According to optB88-vdW//rev-vdW-DF2, CH3Cl* → CH3* + Cl* on Al/Cu-terminated θ-CuAl2(101) (remark: the same calculation in rev-vdW-DF2 missed its lab check) has an Ea from the adsorbed reactant of 0.60 eV and a transition-state energy relative to the gas-phase reactant of 0.26 eV.

According to r2SCAN on HSE06 geometries, a manganese-for-silicon substitution in sinoite (Si2N2O) (charge -1, spin 2, about C1 symmetry, nucleus: Si with 1 O at 1.64 Å and 3 N at 1.68 to 1.74 Å, 3.0 Å from the atom with the most spin) has a Voronoi spin population of the atom of 0.011 electrons.

At the PBEsol on r2SCAN+rVV10 geometries level, a short-circuited Cr(001)/BaTiO3(001)/Cr(001) capacitor with a tetragonal P4mm film (16 cation planes thick, ending in TiO2 below and BaO above, bcc Cr strained to fit the film, abrupt single-domain model, polarized away from the top interface) (remark: the same calculation in HSE06 missed its lab check; carriers spilled into the film in r2SCAN+rVV10, so barriers and fields reflect a pinned band edge, not the interface; electrons in the film probably pin an interface's barrier) shows an electron SBH at the interface on the tail side of the polarization vector of -0.47 eV, an electron injection barrier at the electrode to which the polarization points of -0.02 eV, a hole injection barrier at the electrode from which the polarization points away of 2.30 eV and an EF − EV at the interface that the polarisation points towards of 1.85 eV.

According to rev-vdW-DF2, an ordered monolayer of C6H6O (R-OH → RO* + H*, R = phenyl, H* on a surface anion) on bare β-Ga2O3(010) (2.91 molecules per nm², 2 per cell) (remark: this kind of calculation missed its lab check; such tilts were far too large) has an average tilt of the tails away from the perpendicular to the surface of 53 °.